DFT results

ordered Ga0.2Al0.8As0.4Sb0.6 (Cm, no. 8), (0 1 0)-oriented surface, 4.2 Å thin film by r2SCAN -> IP 5.53 eV